formula & space group & system & theory & result \\
\hline
magnesium zinc selenide MgZnSe$_2$ & P$\bar{4}$m2 & $\mathrm{N_{Se}}$ center, alloy with ordered site occupancies & r²SCAN+rVV10 & Bader charge of the N atom (defect charge -1) -1.89 e \\
MgZnO2 & Pmc21 & interstitial N, an ordered alloy & r²SCAN & Bader charge of the N atom (defect charge +3) 0.40 e; Bader charge of the N atom (defect charge +1) -0.22 e; Bader charge of the N atom (defect charge 0) -0.57 e; Bader charge of the N atom (defect charge -1) -1.09 e \\